Relaxed structures from a DFT study of Sc on Si's site next to interstitial O in SiC (P63mc); 4H polytype

They can include metastable forms, forms that only their symmetry keeps from distorting, and reference structures, such as a clean host or a free molecule. Many lattices were held, and may come from another functional. Learned potentials proposed many of the starting structures, and made any amorphous part.

A supercell with the defect (48 C, 1 O, 1 Sc and 47 Si atoms, charge +1, net moment 2 μB), relaxed in r2SCAN:
97
Lattice="9.2337 5.3311 0 -9.2337 5.3311 0 0 5.3311 10.0772" pbc="T T T"
Si -1.538 2.665 0.043
Si 1.547 2.672 0.003
Si 4.598 2.663 0.008
Si -6.15 5.332 0.006
Si 3.078 5.332 0.004
Si 6.148 5.332 0.008
Si 4.613 7.992 0.005
C 1.561 2.671 1.878
C -6.154 5.329 1.893
C -3.104 5.346 1.871
C 3.079 5.331 1.892
C 6.153 5.315 1.882
C 0.03 5.351 1.867
C -4.62 7.996 1.886
C -1.534 7.999 1.857
C 1.542 8.002 1.871
C 4.6 7.997 1.885
C 0.006 10.637 1.863
C -1.536 2.672 2.009
Si 0.081 1.729 2.507
Si -4.621 4.437 2.522
Si 1.548 4.441 2.518
Si 4.611 4.432 2.525
Si -1.535 4.537 2.457
Si -6.141 7.102 2.524
Si -3.079 7.124 2.506
Si 0.008 7.128 2.5
Si 3.066 7.104 2.522
Si 6.086 7.065 2.53
Si -1.538 9.77 2.511
Si 1.548 9.766 2.518
C -1.523 4.83 4.304
C 0.226 12.299 4.336
C 1.539 4.432 4.415
C 5.957 6.977 4.377
C -6.108 7.09 4.411
C -3.081 7.147 4.404
C 3.038 7.095 4.413
C 0.015 7.156 4.394
C -4.639 9.733 4.414
C 1.562 9.744 4.411
C -1.538 9.773 4.409
C 4.63 9.758 4.419
Sc 7.727 8.07 4.657
Si 3.083 5.324 5.037
Si -3.117 5.389 5.049
Si -7.632 7.972 5.028
Si -4.612 7.99 5.041
Si -1.537 8.007 5.036
Si 1.55 8.004 5.044
Si 4.57 7.971 5.044
Si -3.111 10.616 5.039
Si 0.027 10.629 5.029
Si 3.083 10.654 5.037
Si 0.071 5.411 5.052
O 8.362 8.466 6.537
C 0.082 5.442 6.937
C -4.587 7.967 6.93
C -1.535 7.988 6.929
C 1.528 8.035 6.93
C 4.514 7.982 6.931
C -3.128 10.582 6.934
C 6.17 10.644 6.933
C -6.148 10.661 6.926
C -0.002 10.669 6.926
C 3.078 10.667 6.925
C 1.655 13.334 6.923
C -1.934 13.101 7.053
Si -1.52 6.224 7.576
Si 1.593 6.291 7.572
Si -3.08 8.836 7.573
Si -6.079 8.887 7.562
Si -0.008 8.882 7.568
Si 3.034 8.906 7.565
Si 5.968 8.9 7.599
Si -1.597 11.387 7.592
Si -4.633 11.539 7.561
Si 4.612 11.546 7.566
Si 1.547 11.565 7.56
Si 0.301 14.389 7.568
C 1.543 11.555 9.446
C 0.007 14.219 9.396
C -1.54 6.223 9.476
C 1.551 6.229 9.46
C -6.145 8.891 9.451
C -3.075 8.871 9.476
C -0.006 8.879 9.471
C 3.07 8.894 9.453
C 6.124 8.893 9.469
C -1.545 11.519 9.47
C -4.621 11.553 9.45
C 4.614 11.551 9.457
Si -1.548 13.322 10.03
Si 0.006 5.335 10.067
Si -3.097 10.654 10.074
Si 0.015 10.66 10.069
Si 1.553 13.325 10.066

A supercell with the defect (48 C, 1 O, 1 Sc and 47 Si atoms, charge +1, net moment 2 μB), relaxed in HSE06:
97
Lattice="9.2337 5.3311 0 -9.2337 5.3311 0 0 5.3311 10.0772" pbc="T T T"
Si -1.538 2.665 0.044
Si 1.547 2.672 0.002
Si 4.597 2.663 0.009
Si -6.15 5.332 0.006
Si 3.078 5.332 0.003
Si 6.147 5.332 0.008
Si 4.612 7.992 0.005
C 1.562 2.671 1.878
C -6.153 5.328 1.894
C -3.104 5.346 1.871
C 3.08 5.331 1.893
C 6.153 5.315 1.883
C 0.031 5.351 1.866
C -4.62 7.995 1.887
C -1.534 7.998 1.857
C 1.542 8.001 1.871
C 4.6 7.997 1.885
C 0.006 10.637 1.863
C -1.536 2.671 2.009
Si -1.534 4.534 2.442
Si 0.083 1.728 2.508
Si -4.621 4.436 2.522
Si 1.548 4.439 2.517
Si 4.612 4.431 2.525
Si -6.141 7.101 2.524
Si -3.079 7.123 2.504
Si 0.009 7.128 2.499
Si 3.066 7.104 2.522
Si 6.086 7.065 2.53
Si -1.537 9.769 2.512
Si 1.548 9.765 2.519
C -1.523 4.847 4.299
C 0.22 12.304 4.337
C 1.54 4.43 4.415
C 5.963 6.981 4.378
C -6.106 7.089 4.411
C -3.077 7.144 4.403
C 3.037 7.093 4.413
C 0.013 7.155 4.394
C -4.637 9.732 4.414
C 1.562 9.742 4.411
C -1.538 9.772 4.41
C 4.629 9.756 4.419
Sc 7.726 8.074 4.657
Si 3.085 5.323 5.036
Si -7.632 7.969 5.025
Si -4.612 7.989 5.041
Si -1.536 8.007 5.036
Si 1.549 8.004 5.043
Si 4.568 7.968 5.043
Si -3.11 10.617 5.038
Si 0.029 10.63 5.027
Si 3.081 10.654 5.037
Si -3.128 5.391 5.055
Si 0.081 5.415 5.056
O 8.352 8.474 6.54
C 0.083 5.443 6.939
C -4.586 7.966 6.93
C -1.535 7.988 6.929
C 1.528 8.035 6.929
C 4.513 7.981 6.931
C -3.128 10.583 6.934
C 6.169 10.644 6.936
C -6.148 10.66 6.926
C -0.001 10.668 6.926
C 3.078 10.666 6.925
C 1.654 13.333 6.922
C -1.93 13.107 7.058
Si -1.52 6.225 7.577
Si 1.595 6.292 7.573
Si -3.08 8.836 7.573
Si -6.079 8.886 7.561
Si -0.008 8.882 7.568
Si 3.033 8.906 7.564
Si 5.964 8.899 7.603
Si -1.596 11.386 7.593
Si -4.633 11.539 7.561
Si 4.611 11.546 7.568
Si 1.547 11.563 7.559
Si 0.302 14.389 7.567
C 1.543 11.555 9.445
C 0.007 14.218 9.396
C -1.54 6.223 9.476
C 1.551 6.229 9.46
C -6.145 8.892 9.45
C -3.075 8.871 9.476
C -0.006 8.879 9.471
C 3.07 8.894 9.452
C 6.123 8.893 9.471
C -1.545 11.518 9.47
C -4.621 11.554 9.45
C 4.614 11.551 9.457
Si -1.549 13.321 10.031
Si 0.006 5.334 10.066
Si -3.098 10.654 10.073
Si 0.016 10.66 10.067
Si 1.553 13.325 10.066

A supercell with the defect (48 C, 1 O, 1 Sc and 47 Si atoms, charge +1, net moment 2 μB), relaxed in PBEsol:
97
Lattice="9.2337 5.3311 0 -9.2337 5.3311 0 0 5.3311 10.0772" pbc="T T T"
Si 4.6 2.665 0.005
Si -6.152 5.334 0.008
Si 3.077 5.334 0.006
Si 6.147 5.332 0.005
Si 4.613 7.993 0.009
Si -1.538 2.666 0.052
C 1.565 2.675 1.875
C -6.156 5.331 1.895
C -3.107 5.347 1.872
C 3.079 5.334 1.895
C 6.152 5.316 1.885
C 0.027 5.352 1.869
C -4.619 7.999 1.884
C -1.536 7.999 1.857
C 1.541 8.002 1.874
C 4.6 8 1.891
C 0.003 10.631 1.861
C -1.532 2.67 2.016
Si 0.087 1.727 2.486
Si -4.622 4.44 2.527
Si 1.545 4.445 2.519
Si 4.609 4.434 2.528
Si -1.539 4.544 2.477
Si -6.139 7.104 2.522
Si -3.08 7.124 2.511
Si 0.005 7.128 2.506
Si 3.065 7.107 2.527
Si 6.09 7.069 2.534
Si -1.541 9.768 2.514
Si 1.547 9.766 2.52
C -1.537 4.788 4.316
C 0.276 12.269 4.323
C 1.533 4.436 4.417
C 5.962 6.988 4.39
C -6.103 7.091 4.409
C 3.036 7.099 4.417
C -3.089 7.151 4.406
C 0.013 7.158 4.398
C -4.644 9.741 4.416
C 1.561 9.745 4.411
C -1.544 9.774 4.412
C 4.625 9.762 4.421
Sc 7.769 8.052 4.619
Si 3.079 5.33 5.039
Si -3.11 5.389 5.041
Si 0.044 5.403 5.046
Si -7.616 7.985 5.039
Si -4.609 7.999 5.044
Si -1.542 8.004 5.038
Si 1.543 7.999 5.048
Si 4.57 7.979 5.049
Si -3.115 10.62 5.047
Si 0.023 10.609 5.041
Si 3.083 10.656 5.038
O 8.405 8.419 6.5
C 0.069 5.441 6.935
C -4.586 7.967 6.932
C -1.537 7.991 6.93
C 1.524 8.037 6.932
C 4.514 7.983 6.933
C -3.137 10.578 6.939
C -6.154 10.663 6.928
C -0.005 10.672 6.931
C 3.076 10.668 6.926
C 6.169 10.653 6.931
C 1.666 13.333 6.926
C -1.935 13.101 6.982
Si -1.526 6.226 7.577
Si 1.588 6.291 7.572
Si -3.079 8.834 7.581
Si -6.072 8.892 7.568
Si -0.014 8.885 7.573
Si 3.034 8.908 7.567
Si 5.984 8.903 7.58
Si -1.608 11.397 7.585
Si -4.636 11.542 7.562
Si 4.612 11.545 7.566
Si 1.546 11.564 7.562
Si 0.306 14.39 7.571
C 1.541 11.555 9.448
C 0.005 14.216 9.397
C -1.542 6.226 9.477
C 1.548 6.229 9.46
C -6.145 8.893 9.455
C -3.074 8.871 9.483
C -0.008 8.88 9.474
C 3.07 8.897 9.453
C 6.128 8.894 9.459
C -1.547 11.523 9.467
C -4.623 11.555 9.451
C 4.613 11.552 9.458
Si -1.55 13.322 10.029
Si 0.003 5.333 10.062
Si 1.547 8.005 10.075
Si -3.099 10.656 10.076
Si 0.012 10.662 10.07
Si 1.552 13.325 10.068

A supercell with the defect (48 C, 1 O, 1 Sc and 47 Si atoms, charge +1, net moment 2 μB), relaxed in RPBE:
97
Lattice="9.2337 5.3311 0 -9.2337 5.3311 0 0 5.3311 10.0772" pbc="T T T"
Si 4.599 2.665 0.006
Si -6.151 5.334 0.007
Si 3.077 5.334 0.005
Si 6.147 5.333 0.006
Si 4.613 7.993 0.007
Si -1.538 2.665 0.051
C 1.565 2.675 1.874
C -6.156 5.331 1.894
C -3.108 5.347 1.871
C 3.079 5.334 1.894
C 6.152 5.315 1.884
C 0.029 5.352 1.869
C -4.619 7.998 1.885
C -1.536 7.999 1.856
C 1.541 8.002 1.873
C 4.599 8 1.888
C 0.003 10.632 1.86
C -1.533 2.67 2.013
Si 0.086 1.727 2.487
Si -4.622 4.439 2.525
Si 1.545 4.444 2.519
Si 4.609 4.434 2.527
Si -1.539 4.544 2.472
Si -6.139 7.104 2.522
Si -3.08 7.124 2.51
Si 0.005 7.128 2.505
Si 3.065 7.106 2.526
Si 6.087 7.067 2.532
Si -1.541 9.768 2.513
Si 1.547 9.766 2.519
C -1.536 4.797 4.312
C 0.271 12.271 4.323
C 1.533 4.434 4.416
C 5.96 6.986 4.385
C -6.102 7.09 4.409
C 3.036 7.098 4.415
C -3.088 7.152 4.405
C 0.013 7.159 4.396
C -4.645 9.739 4.415
C 1.562 9.744 4.41
C -1.543 9.775 4.411
C 4.627 9.761 4.42
Sc 7.761 8.053 4.624
Si 3.078 5.328 5.038
Si -3.111 5.391 5.041
Si 0.048 5.405 5.046
Si -7.617 7.982 5.036
Si -4.609 7.998 5.043
Si -1.542 8.005 5.037
Si 1.545 8 5.047
Si 4.57 7.977 5.046
Si -3.116 10.62 5.044
Si 0.024 10.61 5.039
Si 3.084 10.655 5.037
O 8.397 8.426 6.516
C 0.072 5.443 6.936
C -4.585 7.967 6.931
C -1.536 7.991 6.929
C 1.525 8.037 6.931
C 4.514 7.983 6.931
C -3.136 10.578 6.937
C -6.153 10.663 6.927
C -0.005 10.672 6.93
C 3.076 10.668 6.925
C 6.17 10.651 6.931
C 1.666 13.333 6.926
C -1.938 13.099 7.016
Si -1.525 6.227 7.577
Si 1.59 6.292 7.572
Si -3.079 8.834 7.579
Si -6.072 8.891 7.567
Si -0.013 8.885 7.572
Si 3.034 8.908 7.566
Si 5.976 8.906 7.588
Si -1.606 11.39 7.591
Si -4.636 11.542 7.562
Si 4.612 11.545 7.566
Si 1.547 11.564 7.562
Si 0.311 14.393 7.575
C 1.541 11.555 9.447
C 0.005 14.217 9.399
C -1.542 6.225 9.477
C 1.549 6.229 9.46
C -6.145 8.893 9.454
C -3.074 8.871 9.481
C -0.008 8.88 9.473
C 3.07 8.897 9.452
C 6.127 8.894 9.463
C -1.546 11.521 9.47
C -4.623 11.555 9.45
C 4.613 11.552 9.457
Si -1.55 13.322 10.029
Si 0.004 5.333 10.062
Si 1.547 8.005 10.075
Si -3.099 10.655 10.075
Si 0.013 10.661 10.07
Si 1.552 13.325 10.068
